According to HSE06, F on the N site paired with Ca on the Ga site (F_N–Ca_Ga) in GaN (charge 0, spin 1/2, about C1 symmetry, nucleus: N with 4 Ga at 1.93 to 1.95 Å, 4.84 Å from the atom with the most spin) (remark: this charge is never the stable one) has a ¹⁴N principal hyperfine coupling constant (smallest in magnitude) of 4.19 MHz, a principal component of A(¹⁴N) with the second-largest magnitude of 4.19 MHz, an A(¹⁴N) principal value (largest in magnitude) of 5.61 MHz and a core-polarization correction to the ¹⁴N Fermi-contact hyperfine coupling of -0.38 MHz.
At the HSE06 level, Co on the Si site (Co_Si) in orthorhombic Si₂N₂O (space group Cmc2₁) (charge -2, spin 3/2, about C1 symmetry, nucleus: N with 2 Si at 1.64 to 1.65 Å and 1 Co at 1.95 Å, 1.95 Å from the atom with the most spin) shows a ¹⁴N principal hyperfine coupling constant (smallest in magnitude) of 2.54 MHz, a principal component of A(¹⁴N) with the second-largest magnitude of 3.22 MHz, an A(¹⁴N) principal value (largest in magnitude) of 5.29 MHz and a core-polarization correction to the ¹⁴N Fermi-contact hyperfine coupling of -0.61 MHz.
According to HSE06, Zn on the Al site paired with Zn on the Al site (Zn_Al–Zn_Al) in AlN (charge 0, spin 1, about Cs symmetry, nucleus: N with 2 Al at 1.86 to 1.87 Å and 2 Zn at 1.98 to 2.20 Å, with the most spin) (remark: sensitive to the k-mesh) has a ¹⁴N principal hyperfine coupling constant (smallest in magnitude) of -5.05 MHz, a principal component of A(¹⁴N) with the second-largest magnitude of -6.52 MHz, an A(¹⁴N) principal value (largest in magnitude) of 40.4 MHz and a core-polarization correction to the ¹⁴N Fermi-contact hyperfine coupling of -15.9 MHz.
According to HSE06, C on the B site paired with C on the B site (C_B–C_B) in hexagonal BN (at the measured lattice, charge +1, spin 1/2, about C2v symmetry, nucleus: N with 2 C at 1.39 Å and 1 B at 1.52 Å, 1.39 Å from the atom with the most spin) has a ¹⁴N principal hyperfine coupling constant (smallest in magnitude) of -9.54 MHz, a principal component of A(¹⁴N) with the second-largest magnitude of -10.1 MHz, an A(¹⁴N) principal value (largest in magnitude) of -19.6 MHz and a core-polarization correction to the ¹⁴N Fermi-contact hyperfine coupling of 4.70 MHz.
At the HSE06 level, Si on the Ga site paired with N on the P site (Si_Ga–N_P) in GaP (charge 0, spin 1/2, about Cs symmetry, nucleus: N with 1 Si at 1.83 Å and 3 Ga at 2.12 to 2.14 Å, part of the defect, 1.83 Å from the atom with the most spin) (remark: probably depends on the cell's size) shows a ¹⁴N principal hyperfine coupling constant (smallest in magnitude) of 216 MHz, a principal component of A(¹⁴N) with the second-largest magnitude of 217 MHz, an A(¹⁴N) principal value (largest in magnitude) of 218 MHz and a core-polarization correction to the ¹⁴N Fermi-contact hyperfine coupling of 6.33 MHz.
According to HSE06, Mg on Si's site next to interstitial O in beta-Si3N4 (space group P63/m) (charge -1, spin 1/2, about Cs symmetry, nucleus: N with 3 Si at 1.74 Å, 2.97 Å from the atom with the most spin) has a ¹⁴N principal hyperfine coupling constant (smallest in magnitude) of -0.30 MHz, a principal component of A(¹⁴N) with the second-largest magnitude of -0.33 MHz, an A(¹⁴N) principal value (largest in magnitude) of 2.52 MHz and a core-polarization correction to the ¹⁴N Fermi-contact hyperfine coupling of -0.81 MHz.
At the HSE06 level, interstitial H paired with N on the O site (Hᵢ–N_O) in cubic Y₂O₃ (charge -1, spin 1/2, about C1 symmetry, nucleus: N with 1 H at 1.03 Å and 4 Y at 2.32 to 2.43 Å, part of the defect, 2.43 Å from the atom with the most spin) (remark: this charge is never the stable one) shows a ¹⁴N principal hyperfine coupling constant (smallest in magnitude) of 2.84 MHz, a principal component of A(¹⁴N) with the second-largest magnitude of 2.89 MHz, an A(¹⁴N) principal value (largest in magnitude) of 3.55 MHz and a core-polarization correction to the ¹⁴N Fermi-contact hyperfine coupling of -0.12 MHz.
According to HSE06, substitutional N paired with substitutional Mg (N_C–Mg_C) in cubic C (space group Fd3̄m) (charge 0, spin 1/2, about Cs symmetry, nucleus: N with 3 C at 1.48 Å and 1 Mg at 1.80 Å, part of the defect, 3.04 Å from the atom with the most spin) has a ¹⁴N principal hyperfine coupling constant (smallest in magnitude) of -1.24 MHz, a principal component of A(¹⁴N) with the second-largest magnitude of -1.68 MHz, an A(¹⁴N) principal value (largest in magnitude) of -1.76 MHz and a core-polarization correction to the ¹⁴N Fermi-contact hyperfine coupling of -0.04 MHz.